{"formula": "GaBiTe2", "sg": "R-3m, no. 166", "case": "(10-10) facet, 5.1 Å slab", "xc": "DFT (r2SCAN)", "electron affinity [eV]": 4.2}
{"formula": "γ-magnesium orthosilicate", "case": "Ta incorporated on the Mg sublattice, substituted fraction x = 1/8", "xc": "hybrid DFT (HSE06)", "remark": "doubtful: two programs disagree under PBEsol", "largest spin moment on one atom [μB]": 0.701}
{"formula": "YSc3In2N6", "sg": "C2", "case": "Hg substituting for In (site 1 of 2), 25% Hg", "xc": "HISS", "calculated widest gap near the Fermi level [eV]": 2.152, "calculated gap between filled and empty levels [eV]": 0.811, "net spin moment of the cell [μB]": 1, "largest spin moment on one atom [μB]": 0.221}
{"formula": "MgLaSb2", "sg": "P4/nmm", "xc": "DFT (PBEsol)", "density of states within about 0.4 eV of the Fermi level [states/eV per atom]": 0.491}
{"formula": "Lu4NiGa12", "sg": "Im-3m, no. 229", "case": "Hf incorporated on the Lu sublattice, substituted fraction x = 1/8", "xc": "DFT (r2SCAN)", "remark": "doubtful", "substitution energy [eV]": 0.9}
{"formula": "VSnS3Te", "sg": "P3m1, no. 156", "case": "neutral S vacancy (site 1 of 3), 24-atom simulation cell", "xc": "DFT (r2SCAN)", "remark": "doubtful: the cell, or its vacuum, may be too small for this result", "largest spin moment on one atom [μB]": 1.671}
{"formula": "MnPt3Cu", "sg": "Cmcm", "case": "(001) surface, 7.7 Å film", "xc": "DFT (r2SCAN)", "remark": "not the ground state", "mean distance to the nearest neighbour [Å]": 2.631, "distance between the film's outermost nuclei [Å]": 6.010, "shortest distance between two atoms [Å]": 2.597}
{"formula": "BaAs2Te2Se6", "sg": "P-1, no. 2", "xc": "DFT (PBEsol)", "lowest optical phonon at the zone centre (negative if imaginary) [cm⁻¹]": 27.53}
{"formula": "In4Sn3O12", "sg": "P1", "case": "Mg substituting for In (site 3 of 4), 1 in 8", "xc": "hybrid DFT (HSE06)", "lattice constant a [Å]": 6.093, "lattice constant b [Å]": 6.255, "lattice constant c [Å]": 6.267, "mean distance from the doped site to its 6 nearest neighbours [Å]": 2.150, "change in volume per atom [%]": -0.585}
{"formula": "Ba2SiTeS3", "sg": "Cc, no. 9", "xc": "DFT (PBEsol)", "energy of formation [eV per atom]": -1.5}
{"formula": "TaMoRh3Co3", "sg": "P-6m2", "xc": "HSE12", "density of states within about 0.4 eV of the Fermi level [states/eV per atom]": 0.275, "spin polarisation near the Fermi level [%]": -13.75, "largest spin moment on one atom [μB]": 2.033}
{"formula": "CsTmS2", "sg": "R-3m", "case": "(11-20) surface, 4.0 Å film", "xc": "hybrid DFT (HSE06)", "electron affinity [eV]": 2.1}
{"formula": "Bi2SSeI2", "sg": "Pm, no. 6", "case": "free-standing 2D crystal, 3-layer stack", "xc": "HSE06+D3", "remark": "doubtful", "ionization potential [eV]": 6.3}
{"formula": "Rb4NaAgLi2Te4", "sg": "I-42m, no. 121", "xc": "DFT (r2SCAN)", "mean electron mass [electron masses]": 0.23}
{"formula": "Nb2Mn3Ge", "sg": "P63/mmc", "xc": "PBEsol+SOC", "net moment [μB per atom]": 0.5}
{"formula": "AuAg4In", "sg": "P3m1, no. 156", "case": "(11-20) facet, 5.9 Å slab", "xc": "hybrid DFT (HSE06)", "remark": "doubtful: it includes the strain energy of another functional's geometry", "surface energy [J/m²]": 0.7}
{"formula": "B8C4Se3S", "sg": "C2, no. 5", "xc": "DFT (PBEsol)", "energy of formation [eV per atom]": 0.0}
{"formula": "Mn8CoNi3Al4", "sg": "P-43m", "xc": "DFT (PBEsol)", "remark": "doubtful", "density of states within about 0.4 eV of the Fermi level [states/eV per atom]": 0.839, "spin polarisation near the Fermi level [%]": -2.18, "largest spin moment on one atom [μB]": 2.599}
{"formula": "Hf2TaGe6", "sg": "C222, no. 21", "case": "(001) facet, 6.9 Å slab", "xc": "HSE03", "calculated band gap [eV]": 0.0}
{"formula": "Sc5As4S", "sg": "I4/m, no. 87", "xc": "DFT (PBEsol)", "elastic constant C33 [GPa]": 225.6, "elastic constant C44 [GPa]": 46.65, "Poisson's ratio (Hill average)": 0.231, "longitudinal speed of sound in a polycrystal [km/s]": 6.114, "transverse speed of sound in a polycrystal [km/s]": 3.617, "elastic Debye temperature [K]": 445.0}
{"formula": "Ir3Sn7", "sg": "Im-3m, no. 229", "case": "Pt incorporated on the Ir sublattice, substituted fraction x = 1/12", "xc": "hybrid DFT (HSE06)", "substitution energy [eV]": 0.4}
{"formula": "orthorhombic indium vanadate", "case": "Pd incorporated on the vanadium sublattice, substituted fraction x = 1/6", "xc": "hybrid DFT (HSE06)", "lattice constant a [Å]": 5.830, "lattice constant b [Å]": 8.401, "lattice constant c [Å]": 6.700, "mean distance from the doped site to its 4 nearest neighbours [Å]": 1.844, "change in volume per atom [%]": 0.389}
{"formula": "Zr5Sn4", "sg": "P63/mcm", "case": "Ti substituting for Zr (7-fold site), 1 in 20", "xc": "DFT (r2SCAN)", "lattice constant a [Å]": 8.788, "lattice constant c [Å]": 5.963, "mean distance from the doped site to its 7 nearest neighbours [Å]": 2.950, "change in volume per atom [%]": -0.676}
{"formula": "TaW3", "sg": "Immm, no. 71", "case": "(010) facet, 6.7 Å slab", "xc": "DFT-LDA", "remark": "doubtful", "density of states within about 0.2 eV of the Fermi level [states/eV per atom]": 0.931}